1. CoPd<sub>2</sub>PtSi<sub>4</sub> (space group Pm): r2SCAN electronic DOS in a window of about ±0.2 eV centered on the Fermi energy 0.265 states/eV per atom
2. AlN<sub>2</sub>Ti<sub>7</sub> (space group Fm-3m): HSE06 volume per atom 14.0 A^3/atom
3. FeMn<sub>3</sub>Pt<sub>4</sub> (space group P2/m), on the lattice of Mn3FeNi4: PBEsol electronic DOS in a window of about ±0.2 eV centered on the Fermi energy 1.074 states/eV per atom, spin polarization around the Fermi energy -1.91 %, largest on-site spin moment 2.823 μ_B
4. Al<sub>2</sub>CdNi<sub>3</sub> (space group P4/mmm): LAK calculated E<sub>gap</sub> 0.00 eV
5. Pb<sub>3</sub>Se<sub>5</sub>TeZn<sub>3</sub> (space group P3m1): SevenNet-l3i5 (machine-learned potential) volume per atom 31.9 A^3/atom
6. 8H-SiC (space group P63mc): WC reciprocal of the direction-averaged inverse hole effective mass 0.623 m₀; vs experiment: SiC (α, hexagonal, P63mc): hole mass 1 m_e
7. AlC<sub>2</sub>Hf<sub>4</sub>Ru (space group P-6m2): PET-OMat-S (machine-learned potential) ΔH<sub>f</sub> -0.65 eV/atom
8. Cl<sub>3</sub>Fe, isolated sheet: PBEsol (remark: not the ground state) electron affinity χ 6.71 eV